| Crystal | Method | Distance to the closest Co atom at the foot of the step [Å] | Adatom Bader charge at the step's foot [e] | Absolute Hirshfeld spin moment at the foot of the step [Bohr magnetons] |
|---|---|---|---|---|
| single Ir adatom at an A step (with a square microfacet) of fcc Co(111) | RPBE | 2.45 | -0.54 | 1.22 |